Calculations on fluorine at a Σ7 (321)[$\bar{1}$11] symmetrical tilt grain boundary in face-centered cubic rhodium (solute in place of Rh, solute density per area 3.7 nm⁻²) with LAK + Landauer transport (remark: the same calculation in r2SCAN missed its lab check on pure metals' clean boundaries; the solute changed the boundary's structure; may not be converged) yield an increase in resistance-area product over the clean boundary of 0.104 fΩ m², a Sharvin-corrected specific resistance of 0.598 fΩ m², an average electron reflection coefficient of 58.2 % and an area-normalized Landauer conductance of 0.9724 ×10¹⁵ S/m².
With HSE06 on r²SCAN geometries, we obtain for an O atom (bonded to 3 In and 1 Ga at 1.88 to 2.40 Å) in amorphous indium gallium zinc oxide with an atomic ratio of In:Ga:Zn = 2:2:1 (quenched sample no. 3, free of defects) (remark: such values missed their lab check; a learned potential made the glass) a ¹⁷O C_Q of 2.78 MHz.
With RPBE on r²SCAN geometries, we obtain for the recoil ejection of GeCl from the surface of Cl/Si$_{0.5}$Ge$_{0.5}$(100)-(2×1) at a coverage of 1 Cl per dimer atom (kick 25° from the outward normal at a random open azimuth to the group GeCl as a whole, which has 2 Ge-Ge and 1 Ge-Si bonds to the surface and whose Ge lies 2.05 Å below the highest atom, 1.22 nm² cell at 0 K) (remark: not checked against measurements) an unrelaxed removal energy of neutral GeCl (all atoms fixed) of 4.05 eV.
With r²SCAN on r²SCAN+rVV10 geometries, we obtain for one CH4 molecule in hydrogenated a-SiCN containing 21 atom % H (Si$_{46}$N$_{32}$C$_{26}$H$_{28}$ supercell) (bottleneck of one simulation box, ring composition Si7C5N2, nearest atom of the unperturbed glass 1.33 Å from the center, minimum guest–host separation r(H···H) = 1.50 Å) (remark: not checked against measurements; the glass is a bond-switching model; bonds of the glass change; for the intact gas, which may also react with the glass) a percolation barrier for permeation through the glass, measured from the free gas of 5.24 eV and an energy barrier for diffusion along the easiest path through the glass (highest point minus lowest-energy site) of 5.31 eV.
With r²SCAN+rVV10, we obtain for tricarbonyl(cycloheptatriene)molybdenum adsorbed on a full inhibitor layer of acetic acid (bound by AcOH + OH* → C2H3O2* + H2O; 3.4 per nm²), less one molecule per cell, on amorphous SiO$_{2}$ surface with an OH density of 4.1 nm⁻² (1.45 nm² of surface per supercell) (remark: not checked against measurements; one patch of a glass that a learned potential made; the slab has a lower form) a non-dissociative adsorption energy (negative if bound) of -0.78 eV.
With ωB97X-D3(BJ), we obtain for gaseous C2HCl3 (name: trichloroethylene) a zero-point energy of 0.692 eV, a smallest harmonic wavenumber of 174 cm⁻¹ and a maximum harmonic wavenumber ν̃_max of 3256 cm⁻¹.
Calculations on erbium-doped GaN, hexagonal BN-like polymorph with planarity enforced, 4.17% cation-site doping (0 GPa, Ga$_{46}$Er$_{2}$N$_{48}$ quasirandom supercell, single configuration) with r2SCAN (remark: not checked against measurements) yield a total energy relative to the wurtzite structure of 461.3 meV per formula unit.
Calculations on the gas-phase oxidative addition Pt(CH3)2(cod) + NH3 → PtH(CH3)2(NH2)(cod) (cod: 1,5-cyclooctadiene) with ωB97X-D3(BJ) yield an activation entropy at 298 K and 1 bar relative to the separated reactants on the singlet surface of -149.7 J/(mol K) and a ΔZPVE from the separated reactants to the singlet TS of -0.1 kJ/mol.
With RPBE//rev-vdW-DF2, we obtain for the dissociation of Mo(HI)N* into MoN* and HI* on Mo/N-terminated β-Mo$_{2}$N(001) (remark: this method puts whole depositions too far uphill) a ΔE$_{r}$ (each adsorbed species calculated separately) of 0.43 eV.
Calculations on the reaction N2H4* + F* → NH2NH* + HF* on Mo(110) with rev-vdW-DF2 (remark: this method missed its lab check; a lower minimum lies just before the saddle) yield an E$_{a}$ relative to separately adsorbed reactants of 0.77 eV.
With PBEsol ΔSCF on HSE06 geometries, we obtain for an Al atom (bonded to 3 N at 1.88 to 1.91 Å; 1.9 Å from the defect's centre; 6.0 Å into the Al0.25Ga0.75N from the interface at the Ga face (0001) of Al0.25Ga0.75N) at an N vacancy (charge 0; spin moment 1 μB; 6.1 Å into the Al0.25Ga0.75N from the interface at the N face (000-1) of Al0.25Ga0.75N) in a stack of Al$_{2}$O$_{3}$/Al$_{0.25}$Ga$_{0.75}$N(0001) (remark: atoms' shifts narrowly missed their lab check; one small model of the interface; the glass has partly ordered; the mean of any spin-split line; includes a move of the unpaired electrons, which photoemission may not show; the frozen core made Al's shifts 12% off in test molecules) an Al 2p core-level shift relative to the mean binding energy inside defect-free Al$_{0.25}$Ga$_{0.75}$N of 0.15 eV.
Calculations on an isolated pair of neutral As and Xe atoms (lowest electronic state found) with scalar-relativistic r²SCAN yield a highest occupied molecular orbital energy at a separation of 3.5 Å of -5.90 eV and a highest occupied molecular orbital energy at a separation of 3.75 Å of -6.09 eV.
With ωB97M-V//ωB97X-D3(BJ), we obtain for the gas-phase dissociative electron attachment e⁻ + Hguan → (CH3)2CHNHC(N(CH3)2)NC(CH3)2⁻ + H (parent molecule: N,N'-diisopropyl-N'',N''-dimethylguanidine) (remark: not checked against measurements) a minimum energy thermochemically required for the reaction at 0 K of 3.69 eV.
Calculations on a surface Hf atom (bonded to 6 O, and to O of the adsorbate; 1.8 Å below the adsorbate-free surface's top heavy atom) beside intact adsorbed acetic acid on ($\bar{1}$11)-oriented monoclinic HfO$_{2}$ after surface hydroxylation (2.3 × 10¹⁴ terminal and 2.3 × 10¹⁴ bridging OH groups/cm²) (coverage 0.76 × 10¹⁴ cm⁻²) with r²SCAN+rVV10 (remark: at best metastable, as a reacted form is lower) yield a d$_{min}$(Hf–O) of 2.08 Å, a Hf-O bond length (max) of 2.25 Å and an interatomic distance of the Hf-O bond (substrate to adsorbate) of 2.18 Å.
Calculations on a freestanding (0001)-oriented film of wurtzite AlN (P63mc, 6 cation layers thick) (2×2 in-plane cell, positive termination decorated with F⁻ and negative termination with H⁺, 2 of each per 33 Å²) with r²SCAN+rVV10 (remark: not checked against measurements) yield a mean QTAIM charge of the cations in cation plane 1 from the surface at the positive end of the polarization of 2.42 e, a mean QTAIM charge of the cations in cation plane 2 from the surface at the positive end of the polarization of 2.42 e, a mean QTAIM charge of the cations in cation plane 3 from the surface at the positive end of the polarization of 2.42 e, a mean QTAIM charge of the cations in cation plane 4 from the surface at the positive end of the polarization of 2.42 e, a mean QTAIM charge of the cations in cation plane 5 from the surface at the positive end of the polarization of 2.42 e and a mean QTAIM charge of the cations in cation plane 6 from the surface at the positive end of the polarization of 2.41 e.
Calculations on a pair made of Hf at the Si position and an interstitial O atom (Hf$_\text{Si}$–O$_\text{i}$) in beta-trisilicon tetranitride (P6$_{3}$/m, No. 176) (-2 charge state, slightly distorted from Cs to C1 symmetry) with PBEsol at r²SCAN's lattice yield an O–Si bond length at the defect of 1.651 Å.
With scalar-relativistic r²SCAN, we obtain for the isolated neutral Ga–Bi diatomic system (lowest state found, E(AB) − E(A) − E(B)) (remark: not checked against measurements) an interaction energy ΔE$_{int}$ at 0.8 Å of 570.1 eV, an interaction energy ΔE$_{int}$ at 0.9 Å of 349.0 eV and an interaction energy ΔE$_{int}$ at 1 Å of 215.0 eV.
Calculations on Si(C$_{2}$H$_{3}$O$_{2}$)$_{2}$(OH)$_{2}$(aq) + H$_{2}$O = Si(C$_{2}$H$_{3}$O$_{2}$)$_{2}$(OH)$_{3}$⁻ + H⁺ (ligand, in any protonation state: acetate) with PBE0-D3(BJ)/SMD//B3LYP-D4 with no outer waters and a literature proton hydration energy (remark: the same calculation in ωB97M-V/SMD missed its lab check; the method's mean absolute error on like measurements is 4.1 log units) yield a pK_a at 25 °C of 3.7.
Calculations on wurtzite AlN with O on 12.5% of the anion sites and compensating vacancies on 4.17% of the cation sites (stress-free, Al46N42O6 cell) with PBEsol (remark: not checked against measurements) yield an a-axis lattice constant of 3.114 Å and a c-axis lattice parameter of 4.963 Å.
With rev-vdW-DF2//r²SCAN+rVV10, we obtain for the reaction Ru(PhEt)(Et-chd) → Ru(PhEt)* + Et-chd* (Ru(PhEt)(Et-chd) = (1-ethyl-1,4-cyclohexadiene)(ethylbenzene)ruthenium) at a full inhibitor layer of acetic acid (bound by AcOH → C2H3O2* + ½ H2; 7.6 per nm²) on bare Ru(0001) (1.57 nm² cell) (remark: not checked against measurements; a structure isn't fully relaxed; a surface atom is drawn up, over an unknown barrier; from a constrained structure, not a true saddle; its electronic state is in doubt) an apparent activation energy relative to the separated reactants of 6.07 eV, an activation barrier relative to the adsorbed state of 6.52 eV and an inhibitor-induced shift in transition-state energy (inhibited minus uninhibited surface, each at its best site) of 7.73 eV.
With r²SCAN+rVV10, we obtain for Zn-Ti co-doped wurtzite GaN with 16.7% Zn and 16.7% Ti on the cation sites ((0001) growth plane, -2% biaxial strain, disorder represented by a single quasi-random Ga$_{32}$Zn$_{8}$Ti$_{8}$N$_{48}$ supercell) a mean Bader charge on Ga atoms of 1.67 e, a mean Bader charge on Zn atoms of 1.12 e, a mean Bader charge on Ti atoms of 2.03 e and a mean Bader charge on N atoms of -1.64 e.
With r2SCAN, we obtain for LiSr$_{2}$Ge$_{3}$ (Pnnm, No. 58) (relaxed using the r2SCAN functional, c the shortest axis and b the longest) a ⟨v$_{F}$⟩ of 5.58 ×10⁵ m/s.
With r2SCAN, we obtain for Mg migration by the interstitial mechanism in 4H-SiC (P63mc) (path: the lowest for long-range travel within one plane, charge +2) (remark: not checked against measurements) a migration energy E$_{m}$ at ΔV/V$_{0}$ = -1.5% (hydrostatic) of 2.589 eV, a migration energy E$_{m}$ at ΔV/V$_{0}$ = +1.5% (hydrostatic) of 2.421 eV, a migration barrier E$_{m}$ (ε$_{biaxial}$ = -2%, (001) plane) of 2.312 eV, a migration barrier E$_{m}$ (ε$_{biaxial}$ = +2%, (001) plane) of 2.652 eV, a minimum hopping barrier among orientations at ε = -1% under uniaxial stress σ ∥ [100] of 2.440 eV and a minimum hopping barrier among orientations at ε = +1% under uniaxial stress σ ∥ [100] of 2.521 eV.
Calculations on B2H6 adsorbed on fluorinated β-Ga2O3(010), with 2.9 terminal F and 8.7 bridging F per nm² (coverage 0.73 per nm², intact) with rev-vdW-DF2//r²SCAN+rVV10 (remark: not checked against measurements; the surface is metastable, as it has a lower form) yield an energy of adsorption, negative when adsorption is favorable of -0.54 eV.